Calculated properties

Task: estimate the DD-r²SCAN result for the Oᵢ–Se_Si complex in Si (elemental silicon) (spin magnetic moments of 0 and 1 μB in charge states +2 and +1, respectively) (remark: such values missed their lab check).
Answer: E_rel (q = +2, from the q = +1 geometry) 0.05 eV, Huang–Rhys factor S for relaxation in charge state +2 from the geometry of charge state +1 1.8, ħΩ (charge +2, +2/+1 configuration coordinate) 27 meV, E_rel (q = +1, from the q = +2 geometry) 0.05 eV, Huang–Rhys factor S for relaxation in charge state +1 from the geometry of charge state +2 1.8 and ħΩ (charge +1, +2/+1 configuration coordinate) 26 meV

Q: What does DD-r²SCAN give for the Irᵢ defect in 4H-carborundum (total spin moment of 1 μB in the +2 charge state and 0 μB in the +1 charge state, with a metastable structure in the +1 charge state) (remark: one charge is never the lowest (negative U); a lower electronic state was found; such values missed their lab check)?
A: The E_rel (q = +2, from the q = +1 geometry) is 0.75 eV, the Huang–Rhys factor S for relaxation in charge state +2 from the geometry of charge state +1 is 30, the ħΩ (charge +2, +2/+1 configuration coordinate) is 22 meV, the E_rel (q = +1, from the q = +2 geometry) is 0.70 eV, the Huang–Rhys factor S for relaxation in charge state +1 from the geometry of charge state +2 is 25 and the ħΩ (charge +1, +2/+1 configuration coordinate) is 25 meV.

Q: What does DD-r²SCAN give for the Ag_Ge defect in Ge (germanium) (spin magnetic moments of 2 and 1 μB in charge states -1 and -2, respectively) (remark: the spin is unsure; such values missed their lab check)?
A: The E_rel (q = -1, from the q = -2 geometry) is 0.06 eV, the Huang–Rhys factor S for relaxation in charge state -1 from the geometry of charge state -2 is 6.8, the ħΩ (charge -1, -1/-2 configuration coordinate) is 8 meV, the E_rel (q = -2, from the q = -1 geometry) is 0.07 eV, the Huang–Rhys factor S for relaxation in charge state -2 from the geometry of charge state -1 is 6.6 and the ħΩ (charge -2, -1/-2 configuration coordinate) is 11 meV.

Task: estimate the DD-r²SCAN result for the Oᵢ defect in GaN (gallium mononitride) (spin magnetic moments of 1 and 0 μB in charge states +1 and 0, respectively) (remark: the same atoms are lower as another defect; such values missed their lab check).
Answer: E_rel (q = +1, from the q = 0 geometry) 1.32 eV, Huang–Rhys factor S for relaxation in charge state +1 from the geometry of charge state 0 41, ħΩ (charge +1, +1/0 configuration coordinate) 30 meV, E_rel (q = 0, from the q = +1 geometry) 0.96 eV, Huang–Rhys factor S for relaxation in charge state 0 from the geometry of charge state +1 25 and ħΩ (charge 0, +1/0 configuration coordinate) 35 meV

Task: estimate the r2SCAN meta-GGA result for the Oᵢ–Hᵢ complex in β-trisilicon tetranitride [P6₃/m, No. 176] (total spin moment of 1 μB in the -2 charge state and 0 μB in the -3 charge state, with a metastable structure in the -3 charge state) (remark: one charge is never the lowest (negative U); the pair isn't bound at some charges; one charge would lose its carrier to a band; such values missed their lab check).
Answer: E_rel (q = -2, from the q = -3 geometry) 1.96 eV, Huang–Rhys factor S for relaxation in charge state -2 from the geometry of charge state -3 42, ħΩ (charge -2, -2/-3 configuration coordinate) 44 meV, ħΩ (charge -3, -2/-3 configuration coordinate) 50 meV and photoluminescence linewidth at 0 K for recombination of a valence-band hole with the defect in charge state -3 0.78 eV

Task: estimate the HISS result for the Si_P defect in InP (indium monophosphide) (spin magnetic moments of 1 and 0 μB in charge states 0 and -1, respectively) (remark: from an extrapolated curve; such values missed their lab check).
Answer: E_rel (q = 0, from the q = -1 geometry) 0.18 eV and Huang–Rhys factor S for relaxation in charge state 0 from the geometry of charge state -1 11

Task: estimate the r2SCAN meta-GGA result for the Hᵢ–Fᵢ complex in α-quartz silicon(IV) oxide [P3₂21, No. 154] (total spin moment of 1 μB in the +1 charge state and 0 μB in the 0 charge state, with a metastable structure in the 0 charge state) (remark: one charge would lose its carrier to a band; from an extrapolated curve; such values missed their lab check).
Answer: E_rel (q = +1, from the q = 0 geometry) 1.26 eV and Huang–Rhys factor S for relaxation in charge state +1 from the geometry of charge state 0 30

Q: What does HSE06 hybrid DFT give for a vacancy of In next to a vacancy of O in InGaZnO4 [P2/m] (with its cations ordered, on the In site with 6 O neighbours at a mean 2.19 Å and the O site with 3 In + 1 Zn neighbours at a mean 2.12 Å, net spin 2 μB at charge +1 and 1 μB at charge 0) (remark: one charge is never the lowest (negative U); from an extrapolated curve; such values missed their lab check)?
A: The E_rel (q = +1, from the q = 0 geometry) is 1.04 eV and the Huang–Rhys factor S for relaxation in charge state +1 from the geometry of charge state 0 is 36.